{"compound": "extra Ru atom in organosilicate glass (SiCOH) with CH2 as a quarter of its bridges", "system": "charge +1, mean over cells' lowest sites", "method": "DFT (r2SCAN)", "remark": "this method missed its lab check; the glass is a bond-switching model", "d_NN of Ru [Å]": 2.31}
{"compound": "a 5-atom Sn cluster on Si(111), with one H on each top Si atom", "system": "unreacted with the surface", "method": "DFT (PBEsol)", "remark": "the same calculation in r2SCAN+rVV10 missed its lab check; rests on an intact structure that is metastable against reacting with the surface", "energy of the heaped or upright form less the flat-lying form [eV]": -1.15}
{"compound": "OH-terminated amorphous SiO2 (4.1 OH nm⁻²)", "system": "reaction [CH2O3S]H* + RuO4 → [CH2O3S]ORuO2(OH)* at a full inhibitor layer of methanesulfonic acid (bound by MeSO3H + OH* → CH3SO3* + H2O; 3.4 per nm²), 1.45 nm² cell", "method": "optB88-vdW//r2SCAN+rVV10", "remark": "not checked against measurements; one patch of a glass that a learned potential made; the slab has a lower form", "adsorbed-product state energy with respect to the isolated reactants [eV]": -1.01}
{"compound": "wurtzite Al0.75Sc0.25N containing 8.33 at.% gallium relative to total cations", "system": "stress-free, one quasi-random Al32Sc12Ga4N48 cell", "method": "DFT (r2SCAN)", "clamped static relative permittivity perpendicular to the c axis": 9.23, "clamped static relative permittivity along the c axis": 11.99}
{"compound": "SiMe3(OEt) adsorbed on hydroxylated anatase TiO2(001), with 4.7 terminal OH per nm²", "system": "coverage 0.78 per nm², intact", "method": "rev-vdW-DF2//r2SCAN+rVV10", "remark": "not checked against measurements; the real surface's reconstruction is left out", "adsorption energy (negative if bound) [eV]": -0.84}
{"compound": "WCl6 on unpassivated CoSi2(111), Si-Co-Si trilayer-terminated", "system": "coverage 0.91 per nm², intact", "method": "r2SCAN+rVV10", "remark": "at best metastable, as a reacted form is lower in r2SCAN+rVV10", "Bader charge on the adsorbate (net, positive for electron loss) [e]": -1.48, "adsorption-induced work function change [eV]": 0.47, "absolute value of the Hirshfeld magnetic moment on the adsorbate [Bohr magnetons]": 1.88}
{"compound": "gas-phase reaction AlH2I → AlH2 + I", "method": "ωB97M-V//PBE0-D3(BJ)", "remark": "not checked against measurements", "heat of reaction, ΔH, at 298 K [kJ mol⁻¹]": 348.7}
{"compound": "the gas-phase dissociation TiCl3(OSiH3) → TiCl2(OSiH3) + Cl", "method": "r2SCAN-D4//ωB97X-D3(BJ)", "remark": "not checked against measurements", "bond dissociation energy at 0 K [eV]": 4.27}
{"compound": "electron-induced dipolar dissociation of gaseous V(O)H2 into O⁻ and rearranged VH2⁺", "method": "CCSD(T)//ωB97X-D3(BJ)", "remark": "not checked against measurements; some of this molecule's thresholds have a large triples correction", "thermochemical reaction threshold ΔE(0 K) [eV]": 12.15}
{"compound": "interstitial H in amorphous In-Zn-O with an In/Zn atomic ratio of 1/2", "system": "156-atom sample no. 6", "method": "HSE06 (relaxed in HSE06) + transition-state theory with r2SCAN prefactors", "remark": "a learned potential made the glass; the activation energy is too high, to judge by measurements", "effective activation energy of defect diffusion, charge state +1, 100 to 400 °C [eV]": 1.25, "base-10 logarithm of the diffusivity prefactor D_0 in cm²/s in the +1 charge state, 100–400 °C": -0.5}
{"compound": "cyclo[C(CHCH)CHCHCHCH] adsorbed on Ir(211)", "method": "r2SCAN+rVV10//rev-vdW-DF2", "remark": "the same calculation in rev-vdW-DF2 missed its lab check", "ΔE_f [CH4(g)/H2(g) reference] [eV]": 5.95}
{"compound": "gas-phase dissociation BMe(NH3)⁺ → B(NH3)⁺ + CH3", "method": "ωB97M-V//ωB97X-D3(BJ)", "remark": "not checked against measurements", "dissociation energy (T = 0 K) [eV]": 3.69}
{"compound": "CaGaSn", "space_group": "P63/mmc", "system": "r2SCAN structure", "method": "r2SCAN with spin–orbit coupling + Boltzmann transport with a constant mean free path", "remark": "the same calculation in r2SCAN missed its lab check", "1/(e·abs(mean R_H)) at 295 K [×10²² cm⁻³]": 0.191, "Hall mobility at 295 K normalized to a 1 nm mean free path [cm² V⁻¹ s⁻¹]": 3.28}
{"compound": "InGaZnO4 (amorphous)", "system": "In atom (bonded to 5 O at 2.04 to 2.17 Å), defect-free, quenched sample 1", "method": "DFT (r2SCAN)", "remark": "such values missed their lab check, which had only other elements; a learned potential made the glass", "QCC C_Q for In-115 [MHz]": -161, "EFG tensor asymmetry": 0.74}
{"compound": "N dopant at the O site of amorphous Ga-Zn-O with cation ratio Ga:Zn = 1:5", "system": "at an O site originally bonded to Ga at 1.84 Å, Zn at 1.96 Å, Zn at 2.06 Å, Zn at 2.15 Å", "method": "hybrid DFT (HSE06)", "remark": "a learned potential made the glass; not checked against measurements, and a related check on crystals missed; a single hole may be bound too weakly; one site in one model", "(0/1+) thermodynamic transition level below the conduction band edge [eV]": 1.45, "(1-/0) thermodynamic transition level below the conduction band edge [eV]": 1.46, "(0/1+) thermodynamic transition level above the valence band edge [eV]": 1.08, "(1-/0) thermodynamic transition level above the valence band edge [eV]": 1.07}
{"compound": "wurtzite GaN", "space_group": "P63mc", "system": "F on N's site next to a vacancy of Ga, net spin 1 μB at charge +2 and 2 μB at charge +1", "method": "hybrid DFT (HSE06)", "remark": "the spin is unsure; may be a broken-symmetry spin state; such barriers missed their lab check, and real ones can be far lower", "classical hole trapping barrier from configuration-coordinate potential energy curves, defect charge +1 before capture [eV]": 0.01, "E_b (Marcus), hole capture, q = +1 [eV]": 0.00}
{"compound": "amorphous In-Ga oxide (In:Ga = 1:5)", "system": "Ga atom (bonded to 4 O at 1.81 to 1.89 Å), defect-free, quenched sample 1", "method": "r2SCAN with semicore states", "remark": "such values missed their lab check; a learned potential made the glass", "⁷¹Ga C_Q [MHz]": 25.8}
{"compound": "the gas-phase reaction CH3CH(CH3)NH2 → CH3CHNH2 + CH3", "method": "rev-vdW-DF2//PBE0-D3(BJ)", "heat of reaction, ΔH, at 298 K [kJ mol⁻¹]": 330.9}
{"compound": "bare Ru(0001) vs. amorphous Si3N4 (4.3 nm⁻² NH2, 4.3 nm⁻² NH)", "system": "initial uptake of bis(ethylcyclopentadienyl)ruthenium after the inhibitor hexamethyldisilazane (100 Pa; a full layer wherever it stays), precursor at 10 Pa", "method": "transition-state theory on optB88-vdW//r2SCAN+rVV10 (no better than guessing on published processes)", "remark": "r2SCAN+rVV10 missed its lab check on sticking probabilities; first steps on ideal surfaces, not a film's selectivity; one patch of a glass that a learned potential made; the slab has a lower form; this approach missed its lab check on selectivity; uptake on Ru(0001) is rough; uptake on Si3N4 is rough", "log10 uptake rate on Ru(0001) minus log10 uptake rate on Si3N4 at 150 °C": 13.0, "log10 uptake rate on Ru(0001) minus log10 uptake rate on Si3N4 at 250 °C": 10.5, "log10 uptake rate on Ru(0001) minus log10 uptake rate on Si3N4 at 350 °C": 8.8}
{"compound": "2H-WSe2", "system": "interstitial hydrogen atom, 2H polytype, at the measured lattice, charge +1, D3h symmetry, atom: the defect's H, with 3 W as neighbours", "method": "DFT (r2SCAN)", "on-site IFC along the stiffest principal axis (rest of the lattice fixed) [eV/Å²]": 6.77, "on-site force constant along the intermediate principal axis (all other atoms fixed) [eV/Å²]": 6.72, "self-force constant along the softest principal axis with the rest of the lattice frozen [eV/Å²]": 2.30, "E_ZP(H) − E_ZP(D) in the harmonic approximation [meV]": 63}
{"compound": "Si0.5Ge0.5(100)-(2×1), with one Cl on each dimer atom", "system": "etch step (*Ge)(*GeCl)(*Si)SiCl + Cl2(g) → (*Ge)(*Si)SiCl2 + *GeCl2 (Cl2 breaking the Si-Ge dimer bond), 1.22 nm² cell", "method": "r2SCAN+rVV10", "remark": "not checked against measurements; one random arrangement of the alloy", "E_ads before reaction (negative = bound) [eV]": -0.21, "ΔE from the separated reactants to the product [eV]": -1.75, "energy change of reaction from isolated reactants to product, best site found [eV]": -1.84}
{"compound": "Ru (0001), bare", "system": "reaction [C6H6N]* + Ru(C6H6)(chd) → [C6H6N]Ru(C6H6)* + chd (Ru(C6H6)(chd) = (benzene)(1,3-cyclohexadiene)ruthenium) at a full inhibitor layer of aniline (bound by aniline → C6H6N* + ½ H2; 1.9 per nm²), 1.57 nm² cell, gas at 10 Pa", "method": "transition-state theory on optB88-vdW//r2SCAN+rVV10", "remark": "not checked against measurements; from a constrained structure, not a true saddle; the true top may be higher; with estimated vibrations", "lg(k/s⁻¹) for the reaction starting from the adsorbed state, 250 °C": -0.2}
{"compound": "amorphous Zr2Al2O7", "system": "reaction Al-O + NH3 → Al-NH2 + H-O of one molecule with one Al-O bond, at one 1.96 Å bond picked as typical, with the attacked Al bonded to 5 O, and the leaving O to 1 Al and 2 Zr at angles of 102° and 139° to the bond", "method": "transition-state theory on r2SCAN+rVV10", "remark": "not checked against measurements; a learned potential made the glass; other bonds change too; may be several orders of magnitude too high; the search is unsure in glasses with a metal; the attacked bond doesn't fully break; no tunnelling or back reaction", "decadic logarithm of the rate coefficient in s⁻¹ for a molecule in the site neighbouring the bond at 25 °C": -8.4, "log₁₀ k_eff (effective rate per bond in s⁻¹, equilibrium with 1 bar gas, 25 °C)": -38.4}
{"compound": "TiN", "space_group": "Fm-3m", "system": "close-packed ledge of type B (triangular microfacet) on the (111) surface, N-terminated,, unreconstructed, one layer high, from the vicinal (332) surface with terraces 13.8 Å wide, second lowest-energy edge termination in PBEsol at midway chemical potentials, whose least coordinated atom is N with 2 neighbours, with 0.33 more N atoms per period than the crystal and its terraces would have", "method": "r2SCAN+rVV10 on rescaled PBEsol geometries", "remark": "this method missed its lab check; a single point with large forces left, so relaxing it would change the energy; may include a rearrangement that the flat terrace's cell can't make; the unreconstructed terrace may be unstable against steps", "formation energy per step period at the center of the chemical potential range bounded by the pure elements [meV]": 2168, "step energy per unit length at chemical potentials midway between the pure-element limits [meV/Å]": 724.1, "formation energy per step period at the chemical potential of elemental titanium [meV]": 2850, "formation energy per step period at the chemical potential of elemental nitrogen [meV]": 1486}
{"compound": "gaseous GeHMeCl", "system": "name: chlorohydrido(methyl)germanium", "method": "ωB97X-D3(BJ)", "ZPE [eV]": 1.231, "lowest harmonic vibrational frequency [cm^-1]": 122, "largest harmonic wavenumber [cm^-1]": 3181}
{"compound": "Ge–Ge bond scission in the Ge model cluster GeF3–GeH3 by F⁻(aq)", "system": "3 further explicit waters, etchant at 1 mol/L, associative path", "method": "PBE0-D3(BJ)/SMD//B3LYP-D4", "remark": "this method missed its lab check; in ωB97M-V/SMD it lies below a neighboring minimum, so is no barrier from that side", "ΔG(TS4) vs. separated reactants (2 H transfers, 25 °C) [kJ mol⁻¹]": 115.7}
{"compound": "clean NiSi(010) facet (space group No. 62 in the Pnma setting, shortest lattice vector b)", "system": "reaction SiMe3(NMe2) → SiMe3* + NMe2* (SiMe3(NMe2) = (dimethylamino)trimethylsilane), 1.13 nm² cell", "method": "optB88-vdW//r2SCAN+rVV10", "remark": "not checked against measurements; the slab has a lower form", "adsorbed-product state energy with respect to the isolated reactants [eV]": -1.17}
{"compound": "Mo3S3Br", "space_group": "R-3", "system": "r2SCAN structure", "method": "LAK + Boltzmann transport with a constant relaxation time", "remark": "the same calculation in r2SCAN missed its lab check on Hall coefficients for a constant mean free path; a component's sign depends on the scattering that is assumed", "weak-field ordinary Hall coefficient at 295 K with the magnetic field along the a axis [×10⁻¹⁰ m³/C]": 5.04, "ordinary weak-field Hall coefficient at 295 K with the field along the c axis (negative for electron-like carriers) [×10⁻¹⁰ m³/C]": 2.87, "low-field ordinary Hall constant at 295 K, averaged over field directions (positive if hole-like) [×10⁻¹⁰ m³/C]": 4.31}
{"compound": "OH-terminated amorphous HfO2 (6.7 OH nm⁻²)", "system": "reaction Hf(NMe2)4 → HfC8H24N4(H)* (in which the surface's O-H bond parts, with what it took from the surface in brackets; Hf(NMe2)4 = tetrakis(dimethylamido)hafnium) at a full inhibitor layer of butylamine (bound by BuNH2 + OH* → C4H10N* + H2O; 4.2 per nm²), less one molecule per cell,, 1.19 nm² cell", "method": "r2SCAN+rVV10", "remark": "not checked against measurements; one patch of a glass that a learned potential made", "adsorbed-product state energy with respect to the isolated reactants [eV]": -1.00}
{"compound": "wet-etch step in which aqueous HF2⁻ breaks the Si-H bond in silicon native oxide (modeled as the cluster Si(OSiH3)2(SiH3)-H)", "system": "3 further explicit waters, etchant at 1 mol/L, associative path", "method": "ωB97M-V/C-PCM//B3LYP-D4", "remark": "this method missed its lab check; a lower path may exist", "Gibbs free energy of activation ΔG‡ at 25 °C for the greatest climb from the reactants or any previously reached minimum [kJ mol⁻¹]": 104.9, "log10 of the pseudo-first-order Eyring rate constant per bond in s⁻¹ at 25 °C and 1 mol/L etchant": -5.6}
{"compound": "amorphous oxide with a metal composition of In:Ga:Zn = 4:1:1", "system": "O atom (neighbours In at 2.10 Å (which has 5 O), In at 2.12 Å (6 O), In at 2.26 Å (6 O), In at 2.28 Å (5 O); 3.62 Å from the defect) at interstitial H (charge -1; as H on metal; nearest metals Zn at 1.7 Å, In at 2.1 Å, Ga at 2.2 Å, In at 3.2 Å and In at 3.7 Å)", "method": "r2SCAN ΔSCF", "remark": "not checked against measurements; a learned potential made the glass; usually not the lowest form at this charge; includes a lasting rearrangement of the glass; without the cell's charged background, about 0.2 eV higher per unit of positive charge", "O 1s core-level binding energy shift relative to the O average in the defect-free film [eV]": 0.06}
{"compound": "ferroelectric orthorhombic ZrO2", "system": "boron on the oxygen site, on the 4a site with 4 Zr + 3 O neighbours at a mean 2.35 Å", "method": "DFT (r2SCAN)", "r_min(B–O), charge state q = +1 [Å]": 1.50, "off-centre displacement of the B atom at charge +1 [Å]": 1.10, "r_min(B–Zr), charge state q = -3 [Å]": 2.12, "off-centre displacement of the B atom at charge -3 [Å]": 0.10}